Simulation summary

α-cristobalite SiO2(101) with a single-silanol density of 4.9 nm⁻², reaction O-SiH2(NEt2)* + H → O-SiH2(NEtCHMe)* + H2 (hydrogen abstraction by a radical; following O-H* + SiH2(NEt2)2 → O-SiH2(NEt2)* + HNEt2; the grafted Si is bonded to one O of the surface), A_cell = 1.63 nm² by r²SCAN+rVV10 => H-H distance at the transition state (a bond that the reaction forms) 1.09 Å, TS bond length of the scissile C-H bond 1.23 angstrom, lower limit for the imaginary reaction-coordinate frequency of the activated complex 763 cm⁻¹